{"compound": "monoclinic Fe2O5P", "space_group": "No. 15", "method": "r2SCAN+U", "density [g/cm³]": 4.11, "energy above competing phases [meV/atom]": 2, "experiment": "Fe2O5P (α, Pnma): density 4.039 g/cm³ (single crystal)"}
{"compound": "orthorhombic Ru2MgSe5", "space_group": "No. 36", "method": "r2SCAN+rVV10", "density [g/cm³]": 6.83, "energy above competing phases [meV/atom]": 57, "cohesive energy [eV/atom]": 4.31}
{"compound": "monoclinic CuCaO2", "space_group": "No. 12", "method": "r2SCAN+U", "density [g/cm³]": 4.64, "energy above competing phases [meV/atom]": 47}
{"compound": "monoclinic Pt2NiScLa2C4", "space_group": "No. 6", "method": "DFT (r2SCAN)", "density [g/cm³]": 8.56, "energy above competing phases [meV/atom]": 195, "cohesive energy [eV/atom]": 6.31, "states at Fermi level [per eV per atom]": 0.46}